First-principles data

Compound & Space group & Functional & Bulk modulus [GPa] & measured \\
\hline
intermetallic TiMoRu2 & No. 123 & PET-OMat-S (machine-learned potential) & 236 & - \\
intermetallic VZn3 & No. 221 & WC & 142 & - \\
SnGeSi4 & P3m1 & GFN1-xTB (tight binding) & 72 & - \\
ordered Ta0.5Nb0.5N & No. 44 & PBE & 326 & - \\
ordered In0.4Ga0.6N & No. 160 & GFN1-xTB (tight binding) & 90 & - \\
rocksalt lanthanum arsenide & - & PET-MAD-S 1.6 (machine-learned potential) & 61 & bulk modulus = 92 GPa \\
α-cristobalite germanium dioxide & - & PBE & 17 & GeO2 (rutile, P42/mnm): bulk modulus = 258 GPa (K' assumed 7) \\
CsCl-type AuLi & Pm-3m & rVV10 & 56 & - \\